Calculated properties

Crystal & Case & Method & Remark & E$_b$ relative to isolated H and F atoms (positive if bound), charge state q = +2 before and after binding [eV] & H + F binding energy vs. free atoms, positive when bound, E$_F$ at the a-InGaZnO$_4$ VBM [eV] & Dissociation energy into a free H atom plus a free F atom, Fermi level at midgap of amorphous InGaZnO$_4$ [eV] \\
\hline
an O vacancy with added H and F near the interface of amorphous SiO2 on amorphous InGaZnO4 & 1.2 Å into the amorphous InGaZnO4 from interface 2 & HSE06 & one site in one model; includes a wider rearrangement of the stack; a lower structure may be missing; not checked against measurements & 8.29 & 8.29 & 8.29 \\